## a-In–Ga–Zn–O with cation ratio In:Ga:Zn = 3:2:1, O atom (bonded to 2 In and 1 Ga; 2.96 Å from the defect) at interstitial H (charge -1; as H on metal; nearest metals In at 1.9 Å, In at 2.2 Å, In at 2.7 Å, In at 2.8 Å and Ga at 2.9 Å)
r2SCAN results
remark: not checked against measurements; a learned potential made the glass; usually not the lowest form at this charge; without the cell's charged background, about 0.2 eV higher per unit of positive charge; with the core hole its sign may differ
initial-state O 1s core-level binding energy shift relative to the O average in the defect-free film: -0.29 eV
defect-induced initial-state shift in the O 1s binding energy of the same atom: -0.01 eV

## a-In–Ga–Zn–O with cation ratio In:Ga:Zn = 10:1:1, O atom (bonded to 4 In; 3.42 Å from the defect) at an O vacancy (charge +2; the missing O was bonded to 2 In and 1 Zn; nearest metals Zn at 2.2 Å, In at 2.3 Å, In at 2.9 Å, Ga at 3.0 Å and In at 3.6 Å)
LAK on r2SCAN geometries results
remark: such values missed their lab check; a learned potential made the glass
¹⁷O quadrupolar coupling constant C_Q: -3.64 MHz

## α-Al2O3 (space group R-3c), As on O's site, net spin 1 μB at charge +2 and 0 μB at charge +1
DD-r2SCAN results
remark: one charge is never the lowest (negative U); such values missed their lab check
vertical luminescence energy for conduction-band electron capture, initial defect charge +2: 4.53 eV
vertical optical ionization energy, electron to the conduction band, initial charge state +1: 7.52 eV
vertical emission energy for radiative capture of a hole by the defect in charge state +1: 2.63 eV
Franck-Condon photoionization energy for hole release from charge +2: 5.62 eV

## wurtzite GaN (space group P6_3mc), Be_Ga-Be_Ga pair, charge -1, Cs symmetry, atom: the defect's Be with the longer distance to its nearest N, with 4 N as neighbours
r2SCAN results
largest principal self-force constant with all other atoms frozen: 11.3 eV/Å²
self-force constant along the middle principal axis with the rest of the lattice frozen: 10.3 eV/Å²
self-force constant along the softest principal axis with the rest of the lattice frozen: 8.13 eV/Å²

## the reaction Si3H8* → SiH3SiH2SiH2* + H* on Co/Si-terminated CoSi(100) precovered with 3.2 Me-amd per nm², 1.56 nm² cell, Me-amd: N,N'-dimethylacetamidinate
harmonic transition-state theory on r2SCAN+rVV10//rev-vdW-DF2 results
remark: the same calculation in rev-vdW-DF2 missed its lab check on clean surfaces' barriers; the layer has a lower arrangement that the search missed; the slab's lower magnetic state isn't used
common logarithm of the reaction probability per surface collision from the gas phase at 300 °C, layer blocking not included: -0.7

## monoclinic HfO2 (space group P21/c), Si on Hf's site next to Si on Hf's site, charge -2, atom: Si with 4 O at 1.66 to 1.72 Å, part of the defect
r2SCAN results
net Bader charge on Si in the ground state: 3.15 e

## capacitor stack at 0 V (film: wurtzite Al0.86Sc0.14N (0001), both electrodes: N-terminated WN (0001)), single-domain ordered alloy film of 8 cation planes, less abundant cation in zigzag chains, atomically sharp contacts to NiAs-type WN strained to the film
RPBE on r2SCAN+rVV10 geometries results
remark: not checked against measurements; an electrode reconstructed
E_z in the film (+z along the out-of-plane polarization): 1.6 MV/cm

## Zr (space group P6_3/mmc), C_i defect, P_CH4 = P_H2 = 1 bar, solid solution only, compounds not considered
r2SCAN results
remark: this method missed its lab check on heats of solution; beyond the dilute limit, so only a formal value
base-10 logarithm of the solid solubility of carbon at 100 °C in atoms per matrix atom: 19.3
base-10 logarithm of the solid solubility of carbon at 400 °C in atoms per matrix atom: 13.1
base-10 logarithm of the solid solubility of carbon at 800 °C in atoms per matrix atom: 10.4

## vanadium nitride VN (space group P-6m2), vacancy-assisted Nb migration, substitutional on the V site, paired with a V vacancy, chemical potentials limited by the elemental phases or spontaneous vacancy formation, competing compounds neglected
optB86b-vdW on r2SCAN geometries results
remark: the same calculation in r2SCAN missed its lab check; diffusion in real samples may be far faster
diffusion activation energy at the equilibrium vacancy concentration under V-rich conditions: 7.07 eV
diffusion activation energy at the equilibrium vacancy concentration under N-rich conditions: 4.34 eV

## amorphous SiO2 surface carrying 4.1 × 10¹⁴ OH/cm², loss peak (mostly the O-H stretch of OH bonded to Hf; the higher in wavenumber of 2 such) in the infrared difference spectrum (after less before, reacting groups only, field normal to the surface, 20 cm-1 line width) of the step O-H* + O-Hf(OH)3* → (O)2Hf(OH)2* + H2O (earlier: HfCl4 binds at O-H and loses Cl as HCl, then H2O replaces the grafted group's Cl with OH, releasing HCl (three times)), lateral cell size 1.5 nm²
r2SCAN+rVV10 results
remark: not checked against measurements; one small patch, and a learned potential made the glass; the product may have lower forms
decrease in IR intensity per cell (single-line equivalent, matched by peak height): 140 km/mol

## atomic Al adsorbed on Al/Rh-terminated RhAl(110) precovered with 5.9 Cl per nm², 1.01 nm² cell
RPBE//rev-vdW-DF2 results
remark: the same calculation in rev-vdW-DF2 missed its lab check on clean surfaces; an adsorbed state may be short-lived
formation energy referenced to solid Al: 0.25 eV
adsorption energy penalty vs. the clean surface (positive = weaker binding): 0.61 eV

## reconstructed bare β-Si3N4(0001), recoil ejection of Si from the surface, recoil of an Si lying 0.66 Å below the topmost atom (3 Si-N bonds to the surface) at 25° to the outward normal, random open azimuth, 1.50 nm² supercell at 0 K
r2SCAN+rVV10 on r2SCAN geometries results
remark: not checked against measurements
energy cost of removing a neutral silicon atom with all atomic positions fixed: 13.30 eV

## polar orthorhombic (Pca21) HfO2 with Y on 3.12% of the cation sites and F on 1.56% of the anion sites, stress-free, one quasi-random Hf31YO63F cell, single domain, axis 1 the long one and 3 along the polarization as counted from fluorite
r2SCAN results
remark: not checked against measurements
e33: -1.26 C/m2
e31: -1.79 C/m2
e32: -1.44 C/m2
e15: -0.29 C/m2
e24: 0.62 C/m2

## a-In–Ga–Zn–O with cation ratio In:Ga:Zn = 3:1:2, O atom (bonded to 3 In and 1 Zn; 2.42 Å from the defect) at an O vacancy (charge +2; the missing O was bonded to 2 In and 1 Zn; nearest metals Zn at 2.2 Å, In at 2.6 Å, In at 2.6 Å, Zn at 2.9 Å and In at 3.1 Å)
HSE06 on r2SCAN geometries results
remark: such values missed their lab check; a learned potential made the glass
¹⁷O quadrupolar coupling constant C_Q: -1.41 MHz

## V_O–N complex near the a-Al2O3/a-InGaZnO4 interface, 0.2 Å into the a-InGaZnO4 from interface 1
HSE06 results
remark: one site in one model; a lower structure may be missing; the defect moves or rebonds away from this site; includes a wider rearrangement of the stack; its depth differs with its charge; not checked against measurements
E_b(N) at E_F = E_V of a-InGaZnO4 (vs. free N atom, E_b > 0 means bound): 9.63 eV
dissociation energy for release of a free N atom, E_F at midgap of a-InGaZnO4: 5.70 eV

## zinc-blende Si0.5Ge0.5, Au_Si defect, an ordered alloy, charge 0, spin 1/2, about Cs symmetry, nucleus: Si with 4 Ge at 2.39 to 2.40 Å, 4.64 Å from the atom with the most spin, mean of 2 alike
DD-PBE0 on HSE06 geometries results
remark: not the lowest state that a search found; the ground state is unsure; sensitive to the k-mesh; rough, as it's sensitive to the k-mesh; the isotropic part lacks core polarization
isotropic part of the ²⁹Si hyperfine tensor: -11.3 MHz
axial component b of the ²⁹Si hyperfine tensor (A∥ = a + 2b): -2.61 MHz

## Si3H8* → SiH3SiH2* + SiH3* on silicon-terminated tetragonal MoSi2(112) with 1.8 preadsorbed C6H6/nm², simulation cell of 1.65 nm² in the surface plane
harmonic transition-state theory on RPBE//rev-vdW-DF2 results
remark: an adsorbed state may be short-lived; only an estimate, as no saddle converged
log10 of the reverse reaction rate per site in s⁻¹ at unit coverages and 300 °C: -0.9

## complex of Nb(CH3)F4 with In(CH3)2F formed when NbF5 and In(CH3)3 exchange ligands in the gas phase, spin-zero state
ωB97X-D3(BJ) results
d(Nb–F) for the bond broken by the reaction: 2.07 Å
Mayer bond order for the niobium–fluorine bond that undergoes cleavage in the reaction: 0.47
d(In–C) for the bond broken by the reaction: 4.76 Å
Mayer bond order for the indium–carbon bond that undergoes cleavage in the reaction: 0.00
Nb–C distance (bond formed in the reaction): 2.13 Å
bond order (Mayer) of the Nb–C bond formed on going from reactants to products: 1.12

## TiN(111) slab capped by a complete layer of NH in place of the next N plane, surface Ti atom (bonded to 3 N, and to 2 Cl of the adsorbate; 1.0 Å above the adsorbate-free surface's top heavy atom) beside reacted Cl2 (split into 2 × Cl (on Ti)), areal coverage of 1.08 per square nanometer
r2SCAN on r2SCAN+rVV10 geometries results
remark: an idealized termination; other products may be lower
net Bader charge of the titanium atom in the ground state: 2.09 e
Bader charge on Ti in the core-hole state, including the charge of the hole: 1.74 e

## a-In-Ga-O (cation ratio In:Ga = 1:5), In atom (bonded to 6 O; 3.96 Å from the defect) at an O vacancy (charge 0; the missing O was bonded to 3 Ga; nearest metals Ga at 1.9 Å, Ga at 2.2 Å, Ga at 2.4 Å, Ga at 2.6 Å and Ga at 3.9 Å)
LAK on r2SCAN geometries results
remark: such values missed their lab check, which had only other elements; a learned potential made the glass
¹¹⁵In C_Q: -196 MHz

## HfF4 (100) with one HfF4 unit added, ligand transfer F* + BCl3 → Cl* + BFCl2, which hands Cl to the added Hf atom (originally bonded to 6 F), lateral cell area of 1.52 nm²
rev-vdW-DF2//r2SCAN+rVV10 results
remark: not checked against measurements
energy of the lowest-energy bound state located relative to the separated reactants: -0.86 eV
ΔE_reaction, most strongly bound state found to noninteracting products: 0.59 eV

## anatase (TiO2), Al_Ti defect, μ_tot(q = +1) = 2 μB, μ_tot(q = 0) = 1 μB
HSE06 + one-dimensional multiphonon theory results
remark: the same atoms are lower as another defect; from an extrapolated curve; other routes probably dominate; such values missed their lab check badly, and real capture can be far faster
direct multiphonon electron capture cross-section at 300 K, charge state +1: 1.7e-21 cm²
direct multiphonon electron capture cross-section at 150 K, charge state +1: 3.5e-22 cm²
direct multiphonon electron capture cross-section at 450 K, charge state +1: 1.1e-20 cm²
direct multiphonon electron capture coefficient at 300 K for the defect in charge state +1: 2.2e-14 cm³/s
apparent activation energy for thermally activated electron capture, from σ_n(T) near 300 K, capture at charge +1: 0.10 eV

## BN, recoiling B atom, hexagonal BN structure, bonded to 3 N, 192-atom cell at 0 K, at r2SCAN+rVV10's lattice, kicked along [0.37 -1 0.63 0.62], 58° from pointing at a bonded neighbour, on a line that passes 0.6 Å from the N atom 4.1 Å ahead, one trajectory after a recoil of 39.1 eV
r2SCAN molecular dynamics results
ΔE_pot at 2.13 fs (relative to the pristine crystal): 3.64 eV
ΔE_pot at 2.99 fs (relative to the pristine crystal): 5.69 eV
ΔE_pot at 4.8 fs (relative to the pristine crystal): 9.14 eV
ΔE_pot at 6.71 fs (relative to the pristine crystal): 12.33 eV
ΔE_pot at 10.36 fs (relative to the pristine crystal): 16.70 eV
ΔE_pot at 14.99 fs (relative to the pristine crystal): 24.25 eV

## SiH3CH3* → SiH2CH3* + H* step on Si-terminated TaSi2(10-12) at a N(CH3)2 precoverage of 3.9 nm⁻², simulation cell of 1.53 nm² in the surface plane
rev-vdW-DF2 results
remark: this method missed its lab check on clean surfaces' barriers; the surface itself rearranges; the layer rearranges into a higher form than its reference, and a lower one may exist; getting through the layer probably has a higher barrier
activation barrier for the back reaction starting from separately adsorbed products: 0.93 eV
TS energy vs. gas-phase reactant: -0.23 eV
transition-state destabilization relative to the clean surface, both energies referenced to the gas (positive = less stable): 0.53 eV

## rock-salt Zn0.67Mg0.33O with 8.33% Ga substitution and 4.17% compensating cation vacancies (both per cation site), fully relaxed Zn26Mg16Ga4O48 supercell, one special quasi-random structure
PBEsol results
remark: the same calculation in HSE06 missed its lab check
computed energy band gap (counting any defect levels): 1.64 eV

## diamond-cubic Ge (space group Fd-3m), Cu_Ge defect, at the measured lattice, charge -1, spin 1, about C3v symmetry, nucleus: Ge with 4 Ge at 2.45 to 2.46 Å, 3.96 Å from the atom with the most spin, mean of 6 alike
r2SCAN on HSE06 geometries results
remark: the ground state is unsure; probably depends on the cell's size; sensitive to the k-mesh; rough, as it's sensitive to the k-mesh; the isotropic part lacks core polarization
isotropic ⁷³Ge hyperfine constant: -4.50 MHz
⁷³Ge axial hyperfine parameter b (defined by A∥ = a + 2b): -1.12 MHz

## gaseous SiH2(CF3), name: dihydrido(trifluoromethyl)silicon
binary-encounter-Bethe (BEB) theory on G0W0 levels//ωB97X-D3(BJ) results
remark: not checked against measurements
total electron ionization cross section at 70 eV: 8.56 Å²
total electron ionization cross section at 100 eV: 8.76 Å²
total electron ionization cross section at 200 eV: 7.54 Å²
total electron ionization cross section at 500 eV: 4.76 Å²
total electron ionization cross section at 1000 eV: 2.98 Å²

## ZrSiO4 (space group I41/amd), Y on Zr's site next to interstitial H, charge -1, spin 1/2, about C1 symmetry
PBEsol on HSE06 geometries results
remark: this charge is never the stable one
net unpaired spin on all hydrogen atoms combined: 0.01 electrons
net unpaired spin on all oxygen atoms combined: 0.20 electrons
net unpaired spin on all silicon atoms combined: 0.03 electrons
net unpaired spin on all yttrium atoms combined: 0.00 electrons
net unpaired spin on all zirconium atoms combined: 0.76 electrons

## amorphous In2O3, O atom (neighbours In at 2.08 Å (which has 5 O), In at 2.18 Å (5 O), In at 2.19 Å (5 O), In at 2.27 Å (5 O); 2.58 Å from the defect) at an O vacancy holding one H (charge +1; as H on metal; the missing O was bonded to 4 In; nearest metals In at 1.9 Å, In at 2.2 Å, In at 2.2 Å, In at 2.7 Å and In at 3.4 Å)
HSE06 ΔSCF on r2SCAN geometries results
remark: not checked against measurements; a learned potential made the glass; without the cell's charged background, about 0.2 eV higher per unit of positive charge
O 1s binding energy relative to the average for oxygen in the defect-free film: 0.76 eV

## pristine Mo(110), loss peak (mostly the scissor of NH2 bonded to two Mo) in the infrared difference spectrum (after less before, reacting groups only, field normal to the surface, 20 cm-1 line width) of the step NH2* → NH* + H* (earlier: NH2 is adsorbed alone), lateral cell size 1.1 nm²
r2SCAN+rVV10 results
remark: such values missed their lab check in r2SCAN+rVV10; the product may have lower forms
harmonic frequency: 1541 cm-1

## Al3O3N with an amorphous structure, reaction Al-N + NH3 → Al-NH2 + H-N of one molecule with one Al-N bond, typical-bond average, N = 3
r2SCAN on r2SCAN+rVV10 geometries results
remark: the same calculation in r2SCAN+rVV10 missed its lab check on reaction energies; a learned potential made the glass; the search is unsure in glasses with a metal; at some sites the attacked bond doesn't fully break; at some sites it includes a lasting rearrangement of the glass
overall reaction energy from the free gas molecule and guest-free glass to the product (negative if downhill): 2.09 eV

## Ca atom inserted into amorphous HfO2, total charge +2, sample mean over the set of cells
r2SCAN+rVV10 on r2SCAN geometries results
remark: not checked against measurements; a learned potential made the glass; a lower path may be missing
migration barrier over 10 Å from the lowest-energy site: 4.00 eV